[optB88-vdW//r2SCAN+rVV10] clean Ru(0001), tetrakis(dimethylamido)hafnium adsorbed on a full inhibitor layer of aniline (bound by aniline → C6H6N* + ½ H2; 1.9 per nm²), less one molecule per cell,, surface cell area 1.57 nm² (remark: not checked against measurements): molecular adsorption energy (negative if bound) = -2.35 eV
[optB88-vdW//r2SCAN+rVV10] clean Mo(110), MoCl5 adsorbed on a full inhibitor layer of pyrrole (bound by pyrrole → C4H4N* + ½ H2; 4.6 per nm²), surface cell area 1.54 nm² (remark: not checked against measurements; the adsorbed precursor is ionized, so this holds only at about one per cell): molecular adsorption energy (negative if bound) = -2.09 eV
[optB88-vdW//r2SCAN+rVV10] clean TiN (100) facet, H2 adsorbed on a full inhibitor layer of acetylacetone (enol) (bound by Hacac → C5H7O2* + ½ H2; 3.4 per nm²), surface cell area 1.78 nm² (remark: r2SCAN+rVV10 missed its lab check on layers' densities and losses): molecular adsorption energy (negative if bound) = -0.20 eV
[HSE06-D3(BJ)//r2SCAN+rVV10] amorphous Si3N4 with 4.3 NH2 and 4.3 NH per nm², bis(2,4-dimethylpentadienyl)ruthenium adsorbed on a full inhibitor layer of acetic acid (bound by AcOH + NH2* → C2H3O2* + NH3; 4.3 per nm²), 1.16 nm² cell (remark: not checked against measurements; one patch of a glass that a learned potential made; the slab has a lower form): molecular adsorption energy (negative if bound) = -0.77 eV
[HSE06-D3(BJ)//r2SCAN+rVV10] non-crystalline SiO2 with 4.1 surface OH groups per square nanometer, (cyclopentadienyl)tris(dimethylamido)hafnium adsorbed on a full inhibitor layer of acetic acid (bound by AcOH + OH* → C2H3O2* + H2O; 3.4 per nm²), surface cell area 1.45 nm² (remark: not checked against measurements; one patch of a glass that a learned potential made; the slab has a lower form): molecular adsorption energy (negative if bound) = -0.82 eV
[r2SCAN+rVV10] bare W(110), octylphosphonic acid adsorbed, 1.48 nm² cell (remark: crowded by its periodic images): molecular adsorption energy (negative if bound) = -2.48 eV
[r2SCAN+rVV10] non-crystalline Al2O3 with 7.2 surface OH groups per square nanometer, WOCl4 adsorbed, surface cell area 1.11 nm² (remark: not checked against measurements; includes a surface proton's move; one patch of a glass that a learned potential made; the slab has a lower form): molecular adsorption energy (negative if bound) = -1.79 eV
[HSE06-D3(BJ)//r2SCAN+rVV10] amorphous HfO2 with 6.7 OH per nm², bis(ethylcyclopentadienyl)ruthenium adsorbed on a full inhibitor layer of aniline (bound by aniline + OH* → C6H6N* + H2O; 4.2 per nm²), 1.19 nm² cell (remark: not checked against measurements; one patch of a glass that a learned potential made): molecular adsorption energy (negative if bound) = -0.84 eV
[rev-vdW-DF2//r2SCAN+rVV10] clean Cu(111), RuO4 adsorbed on a full inhibitor layer of butylphosphonic acid (bound by BuPO3H2 → PC4H10O3* + ½ H2; 5.4 per nm²), surface cell area 1.48 nm² (remark: not checked against measurements; the adsorbed precursor is ionized, so this holds only at about one per cell): molecular adsorption energy (negative if bound) = -0.39 eV